formula, space group, method, energy of formation [eV per atom]
Cl8Pb2PuTl, "P2/m, #10", r²SCAN+U, -1.67